BLYP predicts that a neutral boron interstitial in In₃Ir₂Mg₃Rh in P-62m, No. 189 (27-atom cell) has a density of states within about 0.4 eV of the Fermi level of 0.403 states/eV per atom.